Computed values

Crystal & Case & Functional & Total magnetic moment per atom [μ_B/atom] \\
\hline
TiF3 & sheet & HSE06 & 0.2 \\